Tl substituting for In (next to 2 As and 2 Te) in AgIn3As2Te2 [P-4m2] (1 in 12) was studied in r²SCAN, where its lattice parameter a equals 4.448 Å, its lattice constant c equals 12.71 Å, its mean distance between the dopant and its 4 nearest neighbours equals 2.799 Å and its per-atom volume change ΔV/V0 equals 0.575 %.

A neutral Y-site vacancy (V_Y) (site 4 of 4) in Y8C4Bi [C2/m, monoclinic] (cell size N_atoms = 26) was studied in HSE06, where its DOS within ~0.4 eV of EF equals 0.446 states/eV per atom.

Within r²SCAN, a (101)-oriented surface of CaLaCo4As4 [P4/mmm, tetragonal] (t_film = 3.7 Å) is found to have a magnetic moment per atom of 0.65 μ_B/atom.

Si incorporated on the In sublattice (Si_In) in InAl5N5As [P3m1, trigonal] (substituted fraction x = 1/4) was studied in PBEsol, where its DOS within ~0.4 eV of EF equals 0.097 states/eV per atom.

A (100)-oriented surface of YAu [Cmcm, orthorhombic] (t_film = 9.2 Å) was studied in r²SCAN, where its mean distance to the closest neighbouring atom equals 2.944 Å, its z_max − z_min of the slab's atomic positions equals 7.300 Å and its minimum atomic pair distance r_min equals 2.883 Å.

Within r2SCAN+SOC, a (110)-oriented surface of half-Heusler TiIrAs (t_film = 4.2 Å) is found to have an electron affinity of 3.96 eV.

A (110)-oriented surface of Mg3RhCu2 [P4/mmm, tetragonal] (t_film = 11.1 Å) was studied in rev-vdW-DF2 (remark: doubtful: it includes the strain energy of another functional's geometry), where its surface energy equals 1.36 J m⁻².

Zn3CdHgSeTe4 [Pm] was studied in LDA (remark: doubtful: it includes the strain energy of another functional's geometry), where its formation enthalpy equals -0.33 eV per atom.